Computed values

With r2SCAN, we obtain for monoclinic AgAlSiS4 [C2] a hole mass (harmonic mean over directions) of 1.254 m_e.

Calculations on hexagonal Fe2GaC [P6_3/mmc] with MS1 (remark: not the ground state) yield a density of states within about 0.2 eV of the Fermi level of 0.601 states/eV per atom, a spin polarisation near the Fermi level of -61.91 % and a largest spin moment on one atom of 1.451 μB.

With non-SCC DFTB+LJ (tight binding), we obtain for orthorhombic C4H12Si [Pnma] (under an applied pressure of 8 GPa) a mean electron mass of 4.34 electron masses.

With r2SCAN, we obtain for trigonal Cd3Mg3S2Se4 [P3m1] (-2% axial strain in the [11-20] direction) a volume of 26.2 Å³ per atom.